First-principles data

- hydroxylated α-Al2O3(0001), with 15.3 bridging OH per nm², band of the C-C stretch of CH3 bonded to C (one mode per cell) at the reacting site after the step O-H* + Hf(MeCp)2Me(OMe) → O-Hf(MeCp)2(OMe)* + CH4, 1.4 nm² cell: DFT (PBEsol) (remark: not checked against measurements; the product may have lower forms; rough, from few k-points) infrared intensity per cell, sum of the two in-plane polarizations 6.6 km/mol
- wurtzite ZnO with Mg on 58.3% of the cation sites, stress-free, one quasi-random Mg28Zn20O48 cell, single domain: r²SCAN+rVV10 (remark: not checked against measurements) stiffness coefficient C11 206 GPa, stiffness coefficient C12 117 GPa, stiffness coefficient C13 105 GPa, stiffness coefficient C33 173 GPa, stiffness coefficient C44 49 GPa
- a 5-atom Mo cluster on hydroxylated monoclinic HfO2(-111), with 2.3 terminal OH and 2.3 bridging OH per nm²: r²SCAN+rVV10 (remark: this method missed its lab check; reactions weren't searched for, so a lower one may exist) energy of the configuration with broken surface bonds relative to the lowest-energy intact one -1.46 eV
- polar o-phase (Pca21) ZrO2 (011) film with 8 layers of metal ions and vacuum on both sides, polar direction c, strained -1.5% along both in-plane directions, compensating ions added per 37 Å² cell: 1 OH⁻ on the positive side, 1 H⁺ on the negative side: LDA on r²SCAN+rVV10 geometries (remark: not checked against measurements) surface formation energy (mean of both faces, relative to the equally strained crystal and free H2O at 0 K) 1.2 J/m^2, energy relative to the bulk monoclinic (P21/c) phase without strain and free H2O at 0 K 376.0 meV per cation, energy of the equally strained parent crystal relative to the unstrained bulk monoclinic (P21/c) phase 34.3 meV per cation
- NO adsorbed on the Mo (110) facet: r²SCAN+rVV10//rev-vdW-DF2 (remark: the same calculation in rev-vdW-DF2 missed its lab check on binding energies) adsorption free energy in the harmonic approximation at 200 °C and 10 Pa -2.73 eV, adsorption free energy in the harmonic approximation at 300 °C and 10 Pa -2.48 eV, adsorption free energy in the harmonic approximation at 400 °C and 10 Pa -2.23 eV
- OH-terminated α-cristobalite SiO2(101) bearing 4.9 single Si–OH groups per square nanometer, surface O atom (bonded to Si, and to Si of the adsorbate; 0.1 Å above the adsorbate-free surface's top heavy atom) beside the adsorbed product of the step O-SiH2(NEt2)* + NH3 → O-SiH2(NH2)* + HNEt2 (earlier: SiH2(NEt2)2 binds at O-H and loses NEt2 as HNEt2), adsorbate coverage of 0.61 per nm²: r²SCAN on r²SCAN+rVV10 geometries (remark: the product may have lower forms) O Bader charge (ground state) -1.63 e, q_Bader(O) with the core hole (hole charge included) -0.91 e
- the transition state of the gas-phase reaction HfCpCl3 + Si(OOH)(OSiH3)3 → Hf(OOSi(OSiH3)3)CpCl2 + HCl, singlet path; second reactant: a molecular model of a hydroperoxide; surface modeled: silica: ωB97X-D3(BJ) (remark: another of the model's groups binds in the highest saddle, which may lie too low) absolute value of the imaginary frequency 355 1/cm, r(Hf–O) for the extra bond linking the two reactants 2.20 Å, order of the additional hafnium-oxygen bond between the two reacting species from Mayer analysis 0.33, q_Hirshfeld (first reactant fragment) 0.05 e
- Si22C22O33H66 model of organosilicate glass (SiCOH) with a methyl-to-silicon ratio of 1, reaction Si-O + HCl → Si-Cl + H-O of one molecule with one Si-O bond, at one 1.63 Å bond picked as typical, with the attacked Si bonded to 3 O and 1 C, and the leaving O to 2 Si at an angle of 133° to the bond, before the molecule comes: r²SCAN+rVV10 (remark: the glass is a bond-switching model) partial charge of the attacked silicon from Bader analysis 3.15 e, net Bader charge on the departing O -1.64 e